Computed values

| Compound | Space group | System | Theory | Remark | Result |
|---|---|---|---|---|---|
| LaAgOSe | P4/nmm | +2% uniaxial strain along [001] | r²SCAN | - | energy relative to the unstrained cell 1.565 meV/atom; uniaxial stress, positive in tension 1.260 GPa |
| Mg2Cd3Se5 | I-4m2 | +1% biaxial strain in the (001) plane | PET-OMat-S+D3(BJ) (machine-learned potential) | - | energy relative to the unstrained cell 0.662 meV/atom; mean in-plane stress, positive in tension 0.385 GPa |
| MgCdZn2S4 | R3m | -3.6% uniaxial strain along [11-20] | PBEsol | - | energy relative to the unstrained cell 6.105 meV/atom; uniaxial stress, positive in tension -2.568 GPa |
| O3 Sr1 Ti1 | #148 | -1.5% biaxial strain in the (10-10) plane | PET-OMAD-S+D3(BJ) (machine-learned potential) | - | energy relative to the unstrained cell 3.554 meV/atom; mean in-plane stress, positive in tension -3.083 GPa |
| Br6 Cd1 Li2 Sn1 | #146 | +1.5% biaxial strain in the (10-10) plane | MACE-MPA-0 (machine-learned potential) | - | energy relative to the unstrained cell 1.399 meV/atom; mean in-plane stress, positive in tension 0.507 GPa |
| Co1 Ge1 V1 | #194 | -0.8% biaxial strain in the (0001) plane | vdW-DF3-opt1 | - | energy relative to the unstrained cell 2.207 meV/atom; mean in-plane stress, positive in tension -3.534 GPa |
| rutile SnO2 | - | +3.6% uniaxial strain along [001], other dimensions held | r²SCAN | - | energy relative to the unstrained cell 19.00 meV/atom; uniaxial stress, positive in tension 13.92 GPa |
| Ge1 Si1 Sn1 | #12 | -1.6% biaxial strain in the (100) plane | PET-OMAD-S (machine-learned potential) | - | energy relative to the unstrained cell 4.666 meV/atom; mean in-plane stress, positive in tension -1.860 GPa |
| Au1 La1 S1 Sr1 Te2 | #63 | +1.6% biaxial strain in the (001) plane, other dimensions held | r2SCAN+rVV10 | - | energy relative to the unstrained cell 5.060 meV/atom; mean in-plane stress, positive in tension 1.681 GPa |
| ordered Sc0.75In0.25N | #47 | -1.2% biaxial strain in the (010) plane | PBEsol | - | energy relative to the unstrained cell 4.515 meV/atom; mean in-plane stress, positive in tension -5.299 GPa |
| reidite (ZrSiO4) | I41/a | +2.4% biaxial strain in the (001) plane, other dimensions held | rigid-ion Morse (force field) | - | energy relative to the unstrained cell 24.07 meV/atom; mean in-plane stress, positive in tension 15.17 GPa |
| Ac2 Cs2 S3 Se1 | #6 | +1.6% uniaxial strain along [100] | PET-MAD-S 1.6 (machine-learned potential) | - | energy relative to the unstrained cell 1.518 meV/atom; uniaxial stress, positive in tension 0.883 GPa |
| Ta2NbAsP2 | Amm2 | -2% uniaxial strain along [001] | MACE-MPA-0 (machine-learned potential) | - | energy relative to the unstrained cell 4.635 meV/atom; uniaxial stress, positive in tension -4.660 GPa |
| Ga5N2As2Sb | R3m | -1% biaxial strain in the (0001) plane | HSE12s | - | energy relative to the unstrained cell 2.132 meV/atom; mean in-plane stress, positive in tension -1.843 GPa |
| Ca1 O8 Te1 Zr2 | #65 | +3% biaxial strain in the (001) plane | SevenNet-l3i5+D3(BJ) (machine-learned potential) | - | energy relative to the unstrained cell 20.37 meV/atom; mean in-plane stress, positive in tension 8.062 GPa |
| O5 Se1 Ti6 | #189 | -1% biaxial strain in the (10-10) plane | PBEsol | - | energy relative to the unstrained cell 2.934 meV/atom; mean in-plane stress, positive in tension -4.590 GPa |
| Ba3 Nb2 O9 Sr1 | #164 | -1.5% biaxial strain in the (10-10) plane | r²SCAN | - | energy relative to the unstrained cell 3.928 meV/atom; mean in-plane stress, positive in tension -2.722 GPa |
| La1 O8 Sc1 Ta2 | #5 | -1% biaxial strain in the (100) plane | r²SCAN | - | energy relative to the unstrained cell 2.373 meV/atom; mean in-plane stress, positive in tension -3.130 GPa |
| Al1 As1 Se1 Si1 | #156 | +2% uniaxial strain along [11-20] | optB88-vdW | - | energy relative to the unstrained cell 2.941 meV/atom; uniaxial stress, positive in tension 1.889 GPa |
| ordered Mg0.125Zn0.875O | #156 | +1.5% biaxial strain in the (0001) plane | PBEsol | - | energy relative to the unstrained cell 3.403 meV/atom; mean in-plane stress, positive in tension 3.042 GPa |
| SrGaN | P4/nmm | -3% uniaxial strain along [100], other dimensions held | MACE-MPA-0 (machine-learned potential) | - | energy relative to the unstrained cell 4.923 meV/atom; uniaxial stress, positive in tension -2.791 GPa |
| ordered NbAs0.125P0.875 | #35 | +1.6% biaxial strain in the (010) plane | MACE-MPA-0 (machine-learned potential) | - | energy relative to the unstrained cell 8.096 meV/atom; mean in-plane stress, positive in tension 4.981 GPa |
| Al4 Ge3 P4 Si1 | #8 | +2% biaxial strain in the (001) plane | r²SCAN | - | energy relative to the unstrained cell 9.551 meV/atom; mean in-plane stress, positive in tension 3.514 GPa |
| S2 Sn1 | #166 | +0.8% biaxial strain in the (0001) plane | rVV10 | - | energy relative to the unstrained cell 1.222 meV/atom; mean in-plane stress, positive in tension 1.023 GPa |
| ordered HgSe0.8Te0.2 | #160 | +1.2% uniaxial strain along [0001] | r2SCAN+D3(BJ)-ATM | - | energy relative to the unstrained cell 0.743 meV/atom; uniaxial stress, positive in tension 0.663 GPa |
| SrCaYAgSe4 | P2/m | +1.6% biaxial strain in the (001) plane, other dimensions held | r²SCAN | - | energy relative to the unstrained cell 5.268 meV/atom; mean in-plane stress, positive in tension 1.937 GPa |
| Al1 Fe1 Mn1 W1 | #216 | -1% biaxial strain in the (001) plane | SevenNet-0 (machine-learned potential) | - | energy relative to the unstrained cell 1.424 meV/atom; mean in-plane stress, positive in tension -1.840 GPa |
| Ca1 F1 H3 K2 | #71 | +1% biaxial strain in the (001) plane, other dimensions held | PBEsol+D4 | - | energy relative to the unstrained cell 0.891 meV/atom; mean in-plane stress, positive in tension 0.744 GPa |
| HP3-SiS2 | - | -0.8% biaxial strain in the (110) plane | SOGGA11 | - | energy relative to the unstrained cell 0.772 meV/atom; mean in-plane stress, positive in tension -0.394 GPa |
| Al6 As3 Ga1 P4 | #160 | +1% biaxial strain in the (11-20) plane | r²SCAN | - | energy relative to the unstrained cell 2.365 meV/atom; mean in-plane stress, positive in tension 1.746 GPa |
| As1 B4 N2 P1 | #156 | +0.75% shear strain between [11-20] and [0001] | PET-MAD-S 1.6 (machine-learned potential) | - | energy relative to the unstrained cell 0.147 meV/atom; shear stress 0.895 GPa |
| Cd1 F6 Na1 Rb1 | #149 | +4.5% shear strain between [11-20] and [0001] | HSE06 | doubtful: the cells may differ in a second way, such as a distortion that only some of them made, so their differences needn't come from the stated change | energy relative to the unstrained cell -12.50 meV/atom; shear stress 0.268 GPa |